Calculated properties

Ta4HfCN3 (Cm, monoclinic) by SG4 → formation enthalpy -1.0 eV atom⁻¹
Co2ZrP2 (P-3m1, trigonal) by PBEsol → formation enthalpy -1.0 eV atom⁻¹
Zn4MgS3Te2 (R3m, rhombohedral) by PET-OMAD-S (machine-learned potential) → formation enthalpy -0.6 eV atom⁻¹
ordered V2Al0.5Ga2.5 (P1, triclinic) by LDA (remark: doubtful: it includes the strain energy of another functional's geometry) → formation enthalpy -0.2 eV atom⁻¹
Ga3InAl2PAs5 (R3, rhombohedral) by PBEsol → formation enthalpy -0.3 eV atom⁻¹
BaSr2O3 (Immm) by MACE-MPA-0+D3(BJ) (machine-learned potential) → formation enthalpy -2.9 eV atom⁻¹
TlLaI (P-3m1, trigonal) by SevenNet-0+D3(BJ) (machine-learned potential) → formation enthalpy -1.1 eV atom⁻¹
CuYO3 (Pbcm, orthorhombic) by r2SCAN → formation enthalpy -2.3 eV atom⁻¹
SnRh2Mg4Ge (P-6m2, hexagonal) by HSE06 (remark: doubtful: it includes the strain energy of another functional's geometry) → formation enthalpy -0.6 eV atom⁻¹
Au2Mg2Ba2Si3Ge (C2, monoclinic) by PET-MAD-S 1.6 (machine-learned potential) → formation enthalpy -0.5 eV atom⁻¹
Ga2MgSe2Te2 (P1, triclinic) by PBEsol → formation enthalpy -0.6 eV atom⁻¹
ordered PtGe0.5Si0.5 (Pmc2_1, orthorhombic) by MACE-MPA-0 (machine-learned potential) → formation enthalpy -0.6 eV atom⁻¹
InTi4C2P (P-6m2, hexagonal) by HSE06 (remark: doubtful: it includes the strain energy of another functional's geometry) → formation enthalpy -1.0 eV atom⁻¹
Bi2In12AgCu (I4/mmm, tetragonal) by GAM → formation enthalpy 0.0 eV atom⁻¹
Ga2ZnSr (Cmcm, orthorhombic) by r²SCAN+D3(BJ) → formation enthalpy -0.4 eV atom⁻¹
In5PAs2Sb2 (I-4m2, tetragonal) by PET-OMat-S (machine-learned potential) → formation enthalpy -0.2 eV atom⁻¹